{"compound": "CsLa3F10", "space_group": "#225", "method": "r2SCAN", "electron effective mass [m_e]": 6.00}
{"compound": "C14H11ClN2O4S", "space_group": "#4", "method": "r2SCAN+rVV10", "m_e* along a [m_e]": 1.8, "electron effective mass along b [m_e]": 2.2}
{"compound": "La3IrPd2", "space_group": "Cmmm", "method": "r2SCAN", "ε_2^inter(0.5 eV)": 46, "ε_2^inter(0.75 eV)": 15, "ε_2^inter(1 eV)": 12, "ε_2^inter(1.25 eV)": 18, "ε_2^inter(1.5 eV)": 20, "ε_2^inter(2 eV)": 19}
{"compound": "anti-Ruddlesden-Popper Ca4Sb2O", "space_group": "I4/mmm", "method": "r2SCAN+rVV10", "number of electrons in occupied 5s states per Sb atom": 1.8, "VBM-referenced center of mass of the occupied Sb 5s partial DOS [eV]": -8.39, "number of electrons in occupied 5p states per Sb atom": 5.0, "VBM-referenced center of mass of the occupied Sb 5p partial DOS [eV]": -1.46, "number of electrons in occupied 2p states per O atom": 5.4, "VBM-referenced center of mass of the occupied O 2p partial DOS [eV]": -3.81}